Calculations on the rubidium calcium hydride Rb₄Ca₃H₁₀ (I4/mmm, tetragonal) with r2SCAN meta-GGA yield a number of 4p electrons per rubidium atom in filled states of 6.0, a DOS-weighted average of E − E_VBM over occupied Rb 4p states of -9.97 eV, a number of 1s electrons per hydrogen atom in filled states of 1.6 and a DOS-weighted average of E − E_VBM over occupied H 1s states of -0.60 eV.

Calculations on the cerium americium nitride CeAm₅N₆ (C2/m, monoclinic) with r2SCAN meta-GGA yield a number of 5d electrons per cerium atom in filled states of 1.6, a normalized first moment of the occupied Ce 5d projected density of states about EF of -2.77 eV, a number of 4f electrons per cerium atom in filled states of 0.9, a normalized first moment of the occupied Ce 4f projected density of states about EF of -1.42 eV, a number of 6d electrons per americium atom in filled states of 1.4 and a normalized first moment of the occupied Am 6d projected density of states about EF of -2.63 eV.

Calculations on V₂Rh₃Ir₃ intermetallic (Amm2, orthorhombic) with r2SCAN meta-GGA yield a number of 3d electrons per vanadium atom in filled states of 3.8, a normalized first moment of the occupied V 3d projected density of states about EF of -2.35 eV, a number of 4d electrons per rhodium atom in filled states of 8.2, a normalized first moment of the occupied Rh 4d projected density of states about EF of -3.31 eV, a number of 5d electrons per iridium atom in filled states of 7.8 and a normalized first moment of the occupied Ir 5d projected density of states about EF of -3.75 eV.

With r2SCAN meta-GGA, we obtain for Co₈NiSi₄B₂ (I-42m, tetragonal) a number of 3d electrons per cobalt atom in filled states of 7.9, a normalized first moment of the occupied Co 3d projected density of states about EF of -2.53 eV, a number of 3d electrons per nickel atom in filled states of 8.9, a normalized first moment of the occupied Ni 3d projected density of states about EF of -2.82 eV, a number of 3p electrons per silicon atom in filled states of 3.0 and a normalized first moment of the occupied Si 3p projected density of states about EF of -4.82 eV.